compound & symmetry & theory & average volume per atom [Å³/atom] \\
\hline
ordered WSi$_{0.5}$Ge$_{1.5}$ & Amm2, No. 38 & PET-OMAD-S (machine-learned potential) & 14.8 \\
CoCu$_{3}$ & C2/m, No. 12 & MACE-MPA-0 (machine-learned potential) & 11.7 \\
TaTi$_{2}$Fe$_{3}$As$_{3}$ & Amm2, No. 38 & HSE06 & 13.2 \\
CeCoSb$_{2}$ & P4/nmm, No. 129 & PET-OMat-S (machine-learned potential) & 22.8 \\